With r2SCAN, we obtain for In6Bi2SbSe3 [C2/m] a volume per atom of 27 Å³ per atom.
With PBEsol, we obtain for orthorhombic IrNi₁₄Ga [Amm2, No. 38] a DOS near E_F (about ±0.4 eV) of 1.495 states/eV per atom, a near-E_F spin polarization of -47.99 % and a highest spin magnetic moment among all atomic sites of 0.678 Bohr magnetons.
With r2SCAN, we obtain for cubic TiAgCu₄ [F4̄3m, No. 216] a DOS near E_F (about ±0.4 eV) of 0.577 states/eV per atom.
Calculations on a tetragonal GeSc₂Te₄(100) slab [I4̄m2, No. 119] (5.8 Å slab) with r2SCAN yield a γ_surf of 0.2 J m⁻².
With PBEsol, we obtain for Hf substituting for Nb in NbCoAl [I4mm] (1 in 9) a substitution energy of -0.1 eV.
With AM05, we obtain for a hexagonal MnNi₃(0001) slab [P6₃/mmc, No. 194] (8.1 Å slab) a vacuum work function of 4.5 eV.
Calculations on a two-dimensional structure of orthorhombic TiS₃ (titanium trisulfide) [Cmcm, No. 63] (3 layers thick) with revTPSS yield an E_vac − E_CBM of 5.1 eV.
Calculations on orthorhombic MnFePd₂PtNi₃ [Pmmm, No. 47] with r2SCAN yield a DOS near E_F (about ±0.4 eV) of 0.532 states/eV per atom, a near-E_F spin polarization of -37.69 % and a highest spin magnetic moment among all atomic sites of 3.912 Bohr magnetons.